Calculated properties

AM05 predicts that WRhO4 [Cmmm] has a calculated band gap of 0.0 eV. GLLB-SC gives tetragonal Be<sub>2</sub>ZnHgS<sub>4</sub> [P-42m] (under biaxial strain of -1% in the (001) plane) a calculated band gap of 3.1 eV.